## BaPdBiO₆ (space group P312, #149)
LDA results
DOS within ~0.2 eV of EF: 0.910 states/eV per atom

## Cu2CdZrS2Se2 (space group Fmm2)
WC results
CBM effective mass: 0.73 mₑ

## BaLaIr (space group P3m1, #156)
HSE06 results
remark: without LO-TO splitting
ω_max(Γ): 133 cm^-1

## SnGeSi4 (space group I-4m2)
PBEsol results
E_f: 0.08 eV atom⁻¹

## La₂CoSn (space group R3m, #160)
BEEF-vdW results
⟨vF⟩: 2.137 10⁵ m/s

## silicon ditelluride (SiTe₂) (space group I-42d, #122)
r2SCAN results
remark: doubtful: two programs disagree under PBEsol
average lattice thermal conductivity at 300 K: 3.008 W/mK
κL (⊥ c, 300 K): 2.780 W/mK
lattice thermal conductivity κL along c at 300 K: 3.464 W/mK
directionally averaged lattice thermal conductivity at 300 K without isotope scattering: 3.106 W/mK

## RuSi₂Al₆ (space group P-62m, #189)
HSEsol results
DOS within ~0.2 eV of EF: 0.232 states/eV per atom

## Hf2Au3Ag (space group P4mm)
PBEsol results
D_calc: 16.27 g/cm3
mean nearest-neighbor separation: 2.856 Å
lattice parameter along the a axis: 3.522 Å
length of lattice vector c: 8.684 Å
mean distance d_avg of the 10 nearest atoms from the Hf site: 2.887 Å

## Zr₂CuSn (space group P4/mmm, #123), lattice fixed to that of Ti₂CuSn
optPBE-vdW results
lowest optical phonon frequency at Γ (imaginary shown as negative): 149.9 cm^-1

## Mo₃Al₂Cu₃ (space group P-4m2, #115)
HSE06 results
E_f: 0.10 eV atom⁻¹

## In₂GaP₃ (space group I-4m2, #119)
mBEEF results
volume per atom: 23.9 Å³/atom

## LiBa₂AgP₂ (space group P-6m2, #187)
r2SCAN results
E_f: -1.00 eV atom⁻¹

## Mg₂SnS₃O (space group Cm, #8)
PBEsol results
compression modulus: 42 GPa

## MgAg₂TiSe₄ (space group I-4, #82)
PET-MAD-S 1.6 (machine-learned potential) results
E_f: -0.85 eV atom⁻¹

## InAlS₂ (space group C2/c, #15)
PET-MAD-S 1.6 (machine-learned potential) results
E_f: -0.98 eV atom⁻¹

## KGaPH (space group P3m1)
HSE06 results
volume per atom: 20.2 Å³/atom

## Al2AsSb (space group P-4m2), -1.5% uniaxial strain along [110]
HSE06 results
computed VBM–CBM gap: 1.31 eV

## La₂ZnCu (space group Amm2, #38)
r²SCAN+D3(BJ)-ATM+SOC results
DOS within ~0.2 eV of EF: 1.046 states/eV per atom
⟨vF⟩: 2.350 10⁵ m/s

## Ga₂SSeTe (space group Cm, #8)
r2SCAN results
CBM effective mass: 0.22 mₑ

## BaRh₂B₂ (space group I4/mmm, #139)
vdW-DF-cx results
E_f: -0.49 eV atom⁻¹

## KNaMgTe₂ (space group I-4m2, #119)
PET-OMat-S (machine-learned potential) results
lowest optical phonon frequency at Γ (imaginary shown as negative): 32.47 cm^-1

## magnesium tungstate (MgWO₄) (space group Cmcm, #63)
PBEsol results
remark: without LO-TO splitting
ω_max(Γ): 977 cm^-1
observed: MgWO4 (wolframite, P2/c): highest zone-centre phonon 916.8 cm⁻¹ (298 K, highest Raman-active mode, Ag; infrared modes not listed, Raman spectroscopy)

## VMo3Cu4Al4 (space group I4mm), at 16 GPa
PBEsol results
remark: without LO-TO splitting
ω_max(Γ): 361 cm^-1

## GaAl₂As₃ (space group C222, #21)
HSE06 results
remark: doubtful
CBM effective mass: 0.33 mₑ

## Y2ScAl6 (space group P6/mmm)
TM results
DOS within ~0.2 eV of EF: 0.358 states/eV per atom

## ZnCd₃Hg₂Se₄Te₂ (space group Cm, #8)
MACE-MPA-0 (machine-learned potential) results
E_f: -0.46 eV atom⁻¹

## SrAu4P2 (space group R-3m)
MS0 results
computed VBM–CBM gap: 0.00 eV

## Na₂BiOF₅ (space group I4mm, #107)
r2SCAN results
remark: doubtful
directional harmonic mean hole mass ⟨1/mh*⟩⁻¹: 5.392 mₑ

## Al2B6N5P3 (space group P3m1)
PET-OMAD-S (machine-learned potential) results
compression modulus: 206 GPa

## KNaLiSb (space group R3m, #160)
MACE-MPA-0 (machine-learned potential) results
second-order elastic constant C44: 7.60 GPa
Poisson's ratio νH in the Hill approximation: 0.233
longitudinal wave speed cL in a polycrystal: 3.441 km s⁻¹
polycrystalline shear wave velocity: 2.031 km s⁻¹
Debye temperature from elastic wave velocities: 209.0 K

## Nb2WTiC4 (space group P3m1)
r²SCAN-L results
DOS within ~0.2 eV of EF: 0.596 states/eV per atom

## K₄SeTe (space group R-3m, #166)
MACE-MPA-0 (machine-learned potential) results
second-order elastic constant C44: 8.15 GPa
maximum zone-centre vibrational frequency of the computational cell: 124.8 cm^-1
Poisson's ratio νH in the Hill approximation: 0.262
longitudinal wave speed cL in a polycrystal: 2.936 km s⁻¹
polycrystalline shear wave velocity: 1.667 km s⁻¹
Debye temperature from elastic wave velocities: 158.2 K